DFT results

Formula & Space group & System & Method & Remark & Work function Φ [eV] \\
\hline
V5Cr4(110) surface & I4/mmm & 12.3 Å thick layer & HSE & - & 5.0 \\
NbNi2Te2Se & P21/m & sheet, 1 layer & HSE03+SOC & doubtful & 4.9 \\
Ca8Y(001) surface & I4/mmm & 5.4 Å thick layer & GGA-PBEsol & - & 2.6 \\
Mg3La3Au2In(10-10) surface & P-62m & 19.6 Å thick layer & HSE & - & 2.8 \\
Fe3Al2(100) surface & Fdd2 & 4.3 Å thick layer & HISS & doubtful: the cell's symmetry or starting geometry may have kept it from a lower structure & 4.3 \\
IrZn8 & - & slab model of the (100) surface, slab thickness ca. 8 Å, Miller indices {110} in the underlying cubic lattice, Cd substitution at the outermost Zn positions & HSE & - & 3.9 \\
AgCu2(101) surface & I4/mmm & 10.6 Å thick layer & BEEF-vdW & - & 4.6 \\
Ga4P3Sb(100) surface & I-42m & 5.6 Å thick layer & r²SCAN & doubtful: the cells may differ in a second way, such as a distortion that only some of them made, so their differences needn't come from the stated change & 5.0 \\